P63/mmc Zr(0001) on top of Pnma Sb2S3(100) | r2SCAN+rVV10 (remark: this method failed a lab check: work of separation) | work of separation W_sep: 3.71 J m-2
R-3m Sb(0001) on Pmna PdP2O6(210) | r2SCAN+rVV10 (remark: this method failed a lab check: work of separation) | work of separation W_sep: 0.853 J m-2
Fm-3m Au(100) on top of Pm-3m Na3OCl(100) | r2SCAN+rVV10 (remark: this method failed a lab check: work of separation) | work of separation W_sep: 1.14 J m-2
C2/c SrGeO3(10-1) on Fm-3m PbSe(111) | r2SCAN+rVV10 | work of separation W_sep: 0.403 J m-2 | shortest nearest-neighbor distance across the interface: 2.44 Å | interfacial dipole: 0.309 eV
C2/m TaAs2(20-1) on top of Fm-3m Cu(110), lattice match 2 | r2SCAN+rVV10 | work of separation W_sep: 2.51 J m-2 | shortest nearest-neighbor distance across the interface: 2.36 Å | V_CPD: 0.567 eV
Pnma CaZrO3(010) on top of R-3m NaInSe2(10-14) | r2SCAN+rVV10 | work of separation W_sep: 1.12 J m-2 | shortest nearest-neighbor distance across the interface: 2.28 Å | interfacial dipole: -1.88 eV
Fm-3m GeTe(110) on F-43m ZnTe(110) | r2SCAN+rVV10 | work of separation W_sep: 0.606 J m-2 | shortest nearest-neighbor distance across the interface: 2.73 Å | interfacial dipole: -0.156 eV
P63/mmc NiSb(10-11) on top of I4/mcm W2B(001) | r2SCAN+rVV10 | work of separation W_sep: 3.92 J m-2 | shortest nearest-neighbor distance across the interface: 2.37 Å | V_CPD: -0.763 eV